DFT results

## Mg3Cd3S4Se2 (Cm, #8)
SevenNet-l3i5+D3(BJ) (machine-learned potential) results
volume: 19.6 Å³ per atom